Computed values

zinc-blende GaN in F-43m, +3% biaxial strain in the (110) plane / DFT-LDA / hole mass (harmonic mean over directions) 0.323 m_e / energy relative to the unstrained cell 26.08 meV/atom / mean in-plane stress, positive in tension 12.14 GPa [experimental value: unstrained GaN (hexagonal, P63mc): hole mass 0.6 m_e (298 K)]
4H-silicon carbide, -2.4% (0001) biaxial strain, out-of-plane dimension fixed / DFT (PBEsol) / electron effective mass 0.34 m_e [experimental value: unstrained SiC (4H, P63mc): electron mass 0.36 m_e (conductivity)]